According to SevenNet-l3i5 (machine-learned potential), a neutral Mo-on-Al antisite (next to 3 Al, 12 Co and 1 Mo) in NbMoCo8Al2 in P3m1 (36-atom cell, from the pure elements) has a ΔEf of 0.3 eV.
At the PBEsol level, neutral oxygen in an interstitial position (O_{i}) in CsAu3S2 in P-3m1 (36-atom cell, from the pure elements) shows a ΔEf of -0.2 eV.
At the HSE06 level, a neutral aluminum-site vacancy (VAl) (site 1 of 2) in ordered YIn0.2Al0.8 in P4/mmm (40-atom cell, from the pure elements) (remark: doubtful: it includes the strain energy of another functional's geometry) shows a ΔEf of 1.0 eV.
According to r2SCAN, a neutral nitrogen-site vacancy (VN) in Fe7GaN2 in Fm-3m (40-atom cell, from the pure elements) has a ΔEf of 0.7 eV.